Computed values

| Crystal | System | Theory | Remark | Vacuum-level shift ΔE_vac from the unmodified surface, with the slab-interior potential as reference [eV] |
|---|---|---|---|---|
| m-ZrO2(-111) with 4.5 bridging OH nm⁻², after Cl substitution of 1.5 OH nm⁻² | A = 1.33 nm² per surface cell | r2SCAN+rVV10 | - | 0.57 |
| α-cristobalite SiO2(101) with an initial single-silanol density of 4.9 nm⁻², following HF adsorption at 1.2 nm⁻² | A = 1.63 nm² per surface cell | RPBE//r2SCAN+rVV10 | - | 0.30 |
| m-HfO2(-111), initially bare, θ(HBr) = 6.9 nm⁻² | A = 1.31 nm² per surface cell | RPBE//r2SCAN+rVV10 | a rebuilt layer, which a real surface needn't reach | 1.21 |
| a rearranged form of amorphous Al2O3 with OH, after adsorbing 5.4 HF per nm² | 1.11 nm² cell | rev-vdW-DF2//r2SCAN+rVV10 | a rebuilt layer, which a real surface needn't reach; one patch of a glass that a learned potential made | 0.46 |
| initially bare rutile SnO2(110), after adsorbing 0.8 HCl per nm² | 1.29 nm² cell | HSE06//r2SCAN+rVV10 | sensitive to the slab's thickness | -0.01 |
| clean rutile TiO2(110) surface after O → 2 Br exchange at 3.5 O sites per nm² | A = 1.15 nm² per surface cell | HSE06//r2SCAN+rVV10 | sensitive to the slab's thickness | 0.90 |
| initially bare wurtzite ZnO(10-10), after adsorbing 1.5 HF per nm² | 1.34 nm² cell | HSE06//r2SCAN+rVV10 | - | 0.63 |
| reconstructed bare β-Ga2O3(010) after substitution of Br for O (5.1 O sites per nm², 2 Br per site) | A = 1.37 nm² per surface cell | r2SCAN+rVV10 | a rebuilt layer, which a real surface needn't reach | 0.07 |
| NH2/NH3-terminated AlN(0001) (3:1, one ligand on every top Al) after HF adsorption at 8.0 nm⁻² | A = 1.00 nm² per surface cell | RPBE//r2SCAN+rVV10 | the polar slab has an unscreened field | 0.81 |
| surface-hydroxylated hexagonal La2O3(0001) with a rearranged, OH-bearing structure, after replacement of 2.5 × 10¹⁴ OH/cm² with Cl | A = 1.20 nm² per surface cell | r2SCAN+rVV10 | - | 1.25 |
| initially bare Si0.5Ge0.5(100), with buckled dimers (p(2×2)), after adsorbing 0.8 HCl per nm² | 1.23 nm² cell | r2SCAN+rVV10 | one random arrangement of the alloy; this method missed its lab check on level shifts | 0.09 |
| Si(110):H with one H on every top-layer Si atom, after uptake of 1.6 HF per nm² | A = 1.25 nm² per surface cell | r2SCAN+rVV10 | a rebuilt layer, which a real surface needn't reach; this method missed its lab check on level shifts | 0.37 |
| initially bare C-type (bixbyite) In2O3(111) after HCl adsorption to a surface coverage of 6.8 per square nanometer | A = 1.78 nm² per surface cell | rev-vdW-DF2//r2SCAN+rVV10 | a rebuilt layer, which a real surface needn't reach | 1.28 |
| (10-10)-oriented β-Si3N4 whose initially bare surface has lost 2 N and gained 3 O at each of 0.8 sites per nm² | A = 1.32 nm² per surface cell | rev-vdW-DF2//r2SCAN+rVV10 | a rebuilt layer, which a real surface needn't reach | -0.41 |
| initially bare diamond(100), with symmetric dimers (2×1), after adsorbing 4.0 O per nm² | 1.01 nm² cell | RPBE//r2SCAN+rVV10 | a rebuilt layer, which a real surface needn't reach; its electronic state is in doubt; r2SCAN+rVV10 missed its lab check on level shifts; r2SCAN+rVV10's magnetism here may be an artefact | 0.95 |
| initially clean InP(110) after adsorption of 4.1 H atoms per nm² | A = 1.47 nm² per surface cell | r2SCAN+rVV10 | this method missed its lab check on level shifts | -0.14 |
| initially clean Ge(100)-p(2×2) with buckled dimers after adsorption of 3.1 HF molecules per nm² | A = 1.28 nm² per surface cell | RPBE//r2SCAN+rVV10 | r2SCAN+rVV10 missed its lab check on level shifts | 1.04 |
| initially bare a-InGaZnO4 after replacement of 6.0 O/nm² with Br (2 Br per O replaced) | A = 1.16 nm² per surface cell | rev-vdW-DF2//r2SCAN+rVV10 | a rebuilt layer, which a real surface needn't reach; one patch of a glass that a learned potential made | 0.51 |